Sb substituting for S (site 1 of 2) in UScS3 (Cmcm) (5.56% Sb) was studied in r2SCAN, where its DOS within ~0.4 eV of EF equals 0.478 states/eV per atom, its spin polarisation in the vicinity of the Fermi level equals 74.18 %, its net spin magnetization integrated over the cell equals 15.74 μ_B and its maximum site-projected spin moment equals 2.540 μ_B.
Within LDA, Tl₆Cd₂BiSb (Pm) is found to have a DOS within ~0.4 eV of EF of 0.474 states/eV per atom.
Within PBEsol, a neutral Ti antisite on the Pd site (Ti_Pd) in Ti₂PdN (R3̄m) (28 atoms/cell) (remark: doubtful: the average over energy may be far from the value at the Fermi level itself, and can even change the other way) is found to have a DOS within ~0.4 eV of EF of 0.697 states/eV per atom.
Within WC, a neutral vacancy on the Mo sublattice (V_Mo) in Ti₂TaMoSi₄ (Pmm2) (32 atoms/cell) is found to have a DOS within ~0.4 eV of EF of 0.593 states/eV per atom.
Within optB88-vdW, CaRhZn2 (Cmcm) is found to have a DOS within ~0.4 eV of EF of 0.441 states/eV per atom.
AgAl (C2/m) was studied in HSEsol, where its DOS within ~0.4 eV of EF equals 0.214 states/eV per atom.
YCoIn₅ (P4/mmm) was studied in HSE06, where its DOS within ~0.4 eV of EF equals 0.304 states/eV per atom.
ScIn₅Sb₂Te₄ (P1) was studied in PBEsol, where its DOS within ~0.4 eV of EF equals 0.412 states/eV per atom and its mixing enthalpy with respect to C2/c Sc₃SbTe₂ and C2/c In₃SbTe₂ equals 30.84 meV/atom.
Within PBEsol, a neutral vacancy on the Bi sublattice (V_Bi) in PtPd₉Bi₂ (P4/mmm) (24 atoms/cell) is found to have a DOS within ~0.4 eV of EF of 1.150 states/eV per atom.
Sc₂Al₄As₅Se (C2) was studied in r2SCAN, where its DOS within ~0.4 eV of EF equals 0.169 states/eV per atom, its highest Gamma-point phonon wavenumber of the calculated cell equals 329.0 cm^-1 and its mixing enthalpy with respect to C2/m Sc₆As₅Se and C2/m Al₆As₅Se equals 73.08 meV/atom.
Within HSE06, ZrPt₆Cu (P4/mmm) is found to have a DOS within ~0.4 eV of EF of 0.608 states/eV per atom.
Within PBEsol, an In atom occupying a Nb lattice site (In_Nb) in NbRh (P4/mmm) (12.5% In-doped) is found to have a DOS within ~0.4 eV of EF of 0.773 states/eV per atom.